* gaseous HfCl3(O2CH), name: trichloro(formato)hafnium: ωB97M-V//ωB97X-D3(BJ) (remark: not checked against measurements) vertical ionization energy 11.54 eV, adiabatic ionization energy 10.60 eV, vertical electron affinity 0.56 eV, adiabatic electron affinity 1.03 eV, anion vertical detachment energy 2.51 eV
* gaseous P(OH), name: hydroxophosphorus: r²SCAN-D4//ωB97X-D3(BJ) (remark: not checked against measurements) vertical ionization energy 8.78 eV, adiabatic ionization energy 8.59 eV, vertical electron affinity 0.39 eV, adiabatic electron affinity 0.52 eV, anion vertical detachment energy 0.63 eV
* gaseous AlH2Et, name: ethyldihydridoaluminium: B2GP-PLYP-D3(BJ)//ωB97X-D3(BJ) vertical ionization energy 9.83 eV, adiabatic ionization energy 8.85 eV
* gaseous WHCl2, name: dichlorohydridotungsten: CCSD(T)//ωB97X-D3(BJ) (remark: not checked against measurements) vertical ionization energy 8.36 eV, adiabatic ionization energy 8.11 eV, vertical electron affinity 1.42 eV, adiabatic electron affinity 1.81 eV, anion vertical detachment energy 2.23 eV
* gaseous RuFCl, name: chlorofluororuthenium: B2GP-PLYP-D3(BJ)//ωB97X-D3(BJ) (remark: not checked against measurements) vertical ionization energy 10.35 eV, adiabatic ionization energy 10.06 eV, vertical electron affinity 2.25 eV, adiabatic electron affinity 2.33 eV, anion vertical detachment energy 2.42 eV
* gaseous BeF2, name: beryllium difluoride: PBE0-D3(BJ)//ωB97X-D3(BJ) (remark: not checked against measurements) vertical ionization energy 14.73 eV, adiabatic ionization energy 14.57 eV
* gaseous CuCl(NCMe), name: (acetonitrile)chlorocopper: CCSD(T)//ωB97X-D3(BJ) (remark: not checked against measurements) vertical ionization energy 9.09 eV, adiabatic ionization energy 9.11 eV, adiabatic electron affinity 0.39 eV, anion vertical detachment energy 1.33 eV
* gaseous FeI2(CO), name: carbonyldiiodoiron: r²SCAN-D4//ωB97X-D3(BJ) (remark: not checked against measurements) vertical ionization energy 8.49 eV, adiabatic ionization energy (the cation is rearranged) 8.81 eV, adiabatic electron affinity 3.10 eV
* gaseous OAc, name: the neutral radical of the acetato ligand: B2GP-PLYP-D3(BJ)//ωB97X-D3(BJ) (remark: not checked against measurements) vertical ionization energy 11.36 eV, adiabatic ionization energy (the cation is rearranged) 7.62 eV, vertical electron affinity 2.50 eV, anion vertical detachment energy 3.68 eV
* gaseous AlMe2(OSiMe3), name: dimethyl(trimethylsiloxo)aluminium: ωB97M-V//ωB97X-D3(BJ) (remark: not checked against measurements) vertical ionization energy 9.62 eV, adiabatic ionization energy 8.95 eV
* gaseous AlF, name: aluminium monofluoride: ωB97M-V//ωB97X-D3(BJ) vertical ionization energy 9.81 eV, adiabatic ionization energy 9.76 eV
* gaseous B(OMe)3, name: trimethoxyborane: CCSD(T)//ωB97X-D3(BJ) (remark: not checked against measurements) vertical ionization energy 10.74 eV, adiabatic ionization energy 10.22 eV